formula & space group & system & functional & remark & electron band mass [m_e] \\
\hline
ordered In$_{0.6}$Al$_{0.4}$P & I$\bar{4}$m2 & - & r2SCAN & - & 0.22 \\
ordered ZnS$_{0.8}$Se$_{0.2}$ & Cm & - & r2SCAN & - & 0.18 \\
Ca$_3$Na$_3$P$_2$Sb & P$\bar{6}$2m & - & mBEEF & - & 0.31 \\
Rb$_2$LiTeF & P4/mmm & - & r2SCAN & - & 0.35 \\
Ba3Ca2Bi2O2 & P-4m2 & - & r2SCAN & - & 0.24 \\
Sn$_2$TaNbO$_7$ (tin tantalum niobium oxide) & Cm & - & PBEsol & - & 1.19 \\
Ba$_2$CdBiAs (barium cadmium bismuth arsenide) & Cmc2$_1$ & - & HSE06 & - & 0.11 \\
Zn$_2$BeHgS$_2$Se$_2$ & P2 & - & PBEsol+D3(BJ) & - & 0.12 \\
ordered Hg$_{0.25}$Mg$_{0.75}$S$_{0.25}$Te$_{0.75}$ & Amm2 & - & vdW-DF2 & - & 0.08 \\
ordered MgSe$_{0.8}$Te$_{0.2}$ & R3m & - & AM05 & - & 0.19 \\
CsRbCa2P2 & P4mm & - & PBEsol & - & 0.27 \\
BeBa$_3$N$_2$O & P4/mmm & - & HSE06 & - & 0.50 \\
NbCu$_3$SeTe$_3$ & R3m & - & PBEsol & - & 0.96 \\
KSrAs (potassium strontium arsenide) & F$\bar{4}$3m & - & TASK & doubtful & 0.83 \\
Hf$_4$Ir$_4$BiSb$_3$ (hafnium iridium bismuth antimonide) & P$\bar{4}$3m & - & r²SCAN-L & - & 0.12 \\
MgAg2SiTe4 & I-4 & - & PBEsol & - & 0.10 \\
ordered FrZn$_{0.5}$Cd$_{0.5}$I$_3$ & P$\bar{3}$m1 & - & r²SCAN+SOC & - & 0.71 \\
CuAgAl$_2$O$_4$ (copper silver aluminum oxide) & P$\bar{3}$m1 & (2+2) SL & PBEsol & - & 1.00 \\
ordered NaBa$_{0.75}$Sr$_{0.25}$As & P$\bar{4}$3m & - & r2SCAN & - & 0.22 \\
CsBrI$_2$ & R$\bar{3}$m & - & r2SCAN & - & 0.77 \\
PbGeO$_4$ & P2$_1$/c & - & r2SCAN & doubtful: the gap is so narrow that the bands may be inverted & 0.19 \\
LiIn$_2$BiI$_6$ (lithium indium bismuth iodide) & R3 & - & r2SCAN & doubtful & 0.82 \\
Au3TaSSe3 & R3m & - & HLE16 & - & 1.81 \\
Sc$_2$LiO$_3$H & Immm & - & PBEsol+SOC & - & 0.70 \\
SrHOI & P6$_3$mc & - & WC & - & 0.31 \\
KNaCdS$_2$ (potassium sodium cadmium sulfide) & P2/c & - & LDA & - & 0.29 \\
Cu2CdSiS2TeSe & P1 & - & r2SCAN & - & 0.16 \\
Cu2MgSiTe4 & I-42m & - & SCAN+rVV10 & doubtful & 0.32 \\
Cd$_2$GeS$_4$ & I$\bar{4}$2m & - & r²SCAN+rVV10 & - & 0.24 \\
ordered ZrPtSn$_{0.5}$Si$_{0.5}$ & R3m & - & PBEsol & - & 0.95 \\
CaThBr$_6$ (calcium thorium bromide) & C2/m & - & r²SCAN+D3(BJ) & doubtful & 7.89 \\
BaSrPCl & P3m1 & - & LDA & - & 0.32 \\